Computed values

compound; method; remark; free energy of adsorption with harmonic vibrational contributions at 200 °C and 10 Pa [eV]; free energy of adsorption with harmonic vibrational contributions at 300 °C and 10 Pa [eV]; free energy of adsorption with harmonic vibrational contributions at 400 °C and 10 Pa [eV]
CH4/HfSi(210) adsorption system (Si-terminated surface, crystal axes chosen so that b < c < a); r2SCAN+rVV10//rev-vdW-DF2; the same calculation in rev-vdW-DF2 missed its lab check on binding energies; 0.61; 0.80; 0.99